Computed values

surface step BHOC(CF3)(CHC(CF3)(O))* → BOC(CF3)(CHC(CF3)(O))* + H* on the Rh(111) surface
functional: optB88-vdW//rev-vdW-DF2
remark: the same calculation in rev-vdW-DF2 missed its lab check
activation barrier from the adsorbed reactant: 0.03 eV

F_i in a-InGaZnO4, fluorine incorporated as fluoride, bridging two indium atoms at 2.10 and 2.23 Å, defect charge -1
functional: DFT (r2SCAN)
remark: a learned potential made the glass
highest harmonic wavenumber of the defect's atoms, with the host held: 423 cm-1
Bader charge of that F: -0.80 e

VAl3(112) surface (I4/mmm, no. 139), axes: 3.8 × 3.8 × 8.3 Å
functional: RPBE//rev-vdW-DF2
remark: not checked against measurements
work function: 4.28 eV

sixth intermediate in the aqueous cleavage of the Si-N bond of Si(NH2)3-NH2 (a cluster model of silicon nitride) by water (helped by H2PO4⁻), 3 further explicit waters, etchant at 1 mol/L, associative path; at this point: adduct
functional: ωB97M-V/SMD//B3LYP-D4
Si-N Wiberg bond order (bond to the leaving group): 0.45
intrinsic atomic orbital charge on the central Si: 1.73 e
intrinsic atomic orbital charge on the leaving N: -0.76 e